Calculated properties

1. Pt2TlSb (P-6m2): r²SCAN+rVV10 net magnetic moment μ 0.0 μB per atom